Task: estimate the RPBE result for SnO2 [P6222] (remark: doubtful).
Answer: hole mass (harmonic mean over directions) 6.589 m_e

Task: estimate the WC result for LiNbS3 [R-3] (-0.75% uniaxial strain along [1-100]).
Answer: hole mass (harmonic mean over directions) 0.763 m_e

Task: estimate the PBE result for GeTiO3 [Amm2].
Answer: hole mass (harmonic mean over directions) 0.767 m_e

Task: estimate the LAK result for HfZrGe2O8 [I-4] (+3% isotropic strain within the (100) plane).
Answer: hole mass (harmonic mean over directions) 1.362 m_e

Task: estimate the PBEsol result for KBiHf2O6 [Amm2] (external pressure of 8 GPa).
Answer: hole mass (harmonic mean over directions) 1.642 m_e

Q: What does LDA give for ZrSi5N8 [Pm]?
A: The hole mass (harmonic mean over directions) is 1.246 m_e.

Task: estimate the PBEsol result for hexagonal Y2O2S [P-3m1] (+2% isotropic strain within the (11-20) plane).
Answer: hole mass (harmonic mean over directions) 0.866 m_e

Task: estimate the r2SCAN result for La4MgOS6 [P63mc].
Answer: hole mass (harmonic mean over directions) 0.886 m_e

Q: What does PBEsol give for CdZnGe2O6 [R3] (remark: doubtful)?
A: The hole mass (harmonic mean over directions) is 2.590 m_e.

Q: What does LAK give for NaMgBO3 [C2/c] (remark: doubtful)?
A: The hole mass (harmonic mean over directions) is 1.643 m_e.

Task: estimate the r2SCAN result for Al5N4As [I-4] (remark: doubtful).
Answer: hole mass (harmonic mean over directions) 2.003 m_e

Task: estimate the r2SCAN result for YNbO4 [P21] (biaxially strained by -3% in the (001) plane, cell otherwise fixed).
Answer: hole mass (harmonic mean over directions) 1.933 m_e, energy relative to the unstrained cell 31.25 meV/atom and mean in-plane stress, positive in tension -14.22 GPa

Q: What does r2SCAN give for ScTlS2 [P63/mmc]?
A: The hole mass (harmonic mean over directions) is 0.349 m_e.

Q: What does PBE give for Ga2Al3As5 [I-4m2] (biaxially strained by +1.6% in the (001) plane, cell otherwise fixed)?
A: The hole mass (harmonic mean over directions) is 0.143 m_e, the energy relative to the unstrained cell is 5.207 meV/atom and the mean in-plane stress, positive in tension is 2.210 GPa.

Task: estimate the PBEsol result for SnSi4C5 [R3m].
Answer: hole mass (harmonic mean over directions) 0.576 m_e

Q: What does PBE+D3(BJ) give for Mo2S3Se [P3m1] (+1.5% isotropic strain within the (0001) plane)?
A: The hole mass (harmonic mean over directions) is 0.691 m_e, the energy relative to the unstrained cell is 6.060 meV/atom and the mean in-plane stress, positive in tension is 3.760 GPa.

Task: estimate the PBEsol result for spinel Ni2GeO4 (+0.8% isotropic strain within the (001) plane).
Answer: hole mass (harmonic mean over directions) 1.609 m_e, largest spin moment on one atom 1.539 μB, energy relative to the unstrained cell 1.091 meV/atom and mean in-plane stress, positive in tension 2.314 GPa
When unstrained Ni2GeO4 (spinel, Fd-3m) is measured, the ordered moment is 2.2 μB (for Ni, neutron diffraction).

Q: What does PBE give for YSc2AlN4 [I-4m2]?
A: The hole mass (harmonic mean over directions) is 0.336 m_e.

Task: estimate the PBE result for Tl3Cl2Br [P-6m2].
Answer: hole mass (harmonic mean over directions) 0.464 m_e, shear modulus (Hill average) 5.42 GPa, Young's modulus (Hill average) 14.73 GPa, elastic constant C11 20.78 GPa and elastic constant C12 14.01 GPa

Q: What does PBEsol give for Ba2ZrTiO6 [Pmm2] (remark: doubtful)?
A: The hole mass (harmonic mean over directions) is 1.279 m_e.

Q: What does PBE give for InAlSb2 [P3m1] (remark: doubtful: the gap is so narrow that the bands may be inverted)?
A: The hole mass (harmonic mean over directions) is 0.056 m_e.

Task: estimate the PBE result for Li2CuAl3O6 [C2/m] (remark: doubtful).
Answer: hole mass (harmonic mean over directions) 3.485 m_e

Task: estimate the PBEsol result for Li2BiNbO6 [R-3].
Answer: hole mass (harmonic mean over directions) 2.170 m_e

Task: estimate the TASK result for monoclinic InSe.
Answer: hole mass (harmonic mean over directions) 0.350 m_e
Experimentally, InSe (hexagonal) has a hole mass of 0.5 m_e (in the basal plane).

Q: What does PBE give for 4H-SiC (+1% isotropic strain within the (11-20) plane)?
A: The hole mass (harmonic mean over directions) is 0.668 m_e, the energy relative to the unstrained cell is 3.376 meV/atom and the mean in-plane stress, positive in tension is 5.191 GPa.
Experiment gives unstrained SiC (4H, P63mc) a hole mass of 1 m_e (300 K).

Q: What does LAK give for Mo2SSe2Te [P21/m] (+2.4% isotropic strain within the (001) plane)?
A: The hole mass (harmonic mean over directions) is 0.898 m_e.

Q: What does PBE give for Zn4SSeTe2 [P3m1]?
A: The hole mass (harmonic mean over directions) is 0.220 m_e, the shear modulus (Hill average) is 23.90 GPa, the Young's modulus (Hill average) is 61.91 GPa, the elastic constant C11 is 82.66 GPa and the elastic constant C12 is 35.89 GPa.

Task: estimate the r²SCAN+D3(BJ) result for AlB3N4 [P-6m2] (external pressure of 2 GPa).
Answer: hole mass (harmonic mean over directions) 1.263 m_e

Task: estimate the PBE result for Sr2HfTiO6 [Amm2] (remark: doubtful).
Answer: hole mass (harmonic mean over directions) 1.314 m_e

Task: estimate the LDA result for Ag2TaNbO6 [R3].
Answer: hole mass (harmonic mean over directions) 1.810 m_e

Task: estimate the PBE+D3 result for Ga4TeSe2S [P3m1].
Answer: hole mass (harmonic mean over directions) 0.240 m_e

Q: What does PBEsol give for a sheet of CdSeMoO6?
A: The hole mass (harmonic mean over directions) is 2.526 m_e.